Calculated properties

compound, case, theory, d_min(Hf–O) [Å], longest Hf–O bond length [Å], Hf(surface)-C(adsorbate) bond distance [Å]
pristine (-111) facet of m-HfO2, "surface Hf atom (bonded to 6 O, and to C of the adsorbate; 1.4 Å below the adsorbate-free surface's top heavy atom) beside intact adsorbed Ru(EtCp)2, 0.76 nm⁻² coverage", r2SCAN+rVV10, 2.07, 2.15, 2.91